DFT results

Task: estimate the DFT (r2SCAN) result for monoclinic Sr<sub>3</sub>V<sub>2</sub>O<sub>8</sub> in C2 (ε<sub>biax</sub> = -0.8% in the (001) plane).
Answer: calculated smallest direct gap 4.211 eV
Experiment gives unstrained Sr3V2O8 (rhombohedral, R-3m) an optical gap of 3.85 eV (fundamental absorption boundary, optical absorption).

Task: estimate the DD-r2SCANH result for hexagonal InGaO<sub>3</sub> in P6<sub>3</sub>/mmc (shear strain of +1.12% between the [11-20] and [0001] directions).
Answer: calculated smallest direct gap 4.356 eV
When unstrained InGaO3 (β-Ga2O3 type, C2/m) is measured, the band gap is 3.3 eV (approximate).